DFT results

Formula & Symmetry & Functional & Result \\
\hline
Ta-Fe-In compound TaFe4In & F-43m, cubic & r2SCAN & In 5p electron count per atom (filled states) 2.7; centroid of the occupied In 5p PDOS (EF = 0) -3.83 eV \\
Ti2Ta3B6 & Cmmm & r2SCAN & Ti 3d electron count per atom (filled states) 2.8; centroid of the occupied Ti 3d PDOS (EF = 0) -2.01 eV; Ta 5d electron count per atom (filled states) 3.9; centroid of the occupied Ta 5d PDOS (EF = 0) -3.49 eV; B 2p electron count per atom (filled states) 2.6; centroid of the occupied B 2p PDOS (EF = 0) -4.74 eV \\
InAsSe3S & P1, triclinic & r2SCAN+rVV10 & Se 4p electron count per atom (filled states) 4.4; occupied Se 4p band centre relative to the VBM -2.11 eV; S 3p electron count per atom (filled states) 4.5; occupied S 3p band centre relative to the VBM -2.48 eV \\
Ga3AsTeSe2 & Cm, monoclinic & r2SCAN+rVV10 & Ga 4s electron count per atom (filled states) 1.1; occupied Ga 4s band centre relative to the VBM -7.41 eV; Ga 4p electron count per atom (filled states) 1.8; As 4s electron count per atom (filled states) 1.4; occupied As 4s band centre relative to the VBM -11.33 eV; As 4p electron count per atom (filled states) 3.6 \\
YMgCu4 & F-43m & r2SCAN & Y 4d electron count per atom (filled states) 2.6; centroid of the occupied Y 4d PDOS (EF = 0) -2.53 eV; Cu 3d electron count per atom (filled states) 9.8; centroid of the occupied Cu 3d PDOS (EF = 0) -3.17 eV \\
Ba2NbOS3 & Immm, orthorhombic & r2SCAN & Ba 5p electron count per atom (filled states) 6.0; centroid of the occupied Ba 5p PDOS (EF = 0) -13.20 eV; Nb 4d electron count per atom (filled states) 3.2; centroid of the occupied Nb 4d PDOS (EF = 0) -3.82 eV; O 2p electron count per atom (filled states) 4.9; centroid of the occupied O 2p PDOS (EF = 0) -4.75 eV \\
BiMnCl6 & C2 & r2SCAN+U+rVV10 & Bi 6s electron count per atom (filled states) 2.0; occupied Bi 6s band centre relative to the VBM -9.08 eV; Bi 6p electron count per atom (filled states) 1.8; Mn 3d electron count per atom (filled states) 5.1; occupied Mn 3d band centre relative to the VBM -3.85 eV; Cl 3p electron count per atom (filled states) 5.4 \\
Y3RhPt2InSn2 & Amm2, orthorhombic & r2SCAN & Y 4d electron count per atom (filled states) 2.0; centroid of the occupied Y 4d PDOS (EF = 0) -2.62 eV; Rh 4d electron count per atom (filled states) 8.5; centroid of the occupied Rh 4d PDOS (EF = 0) -2.42 eV; Pt 5d electron count per atom (filled states) 9.0; centroid of the occupied Pt 5d PDOS (EF = 0) -3.42 eV \\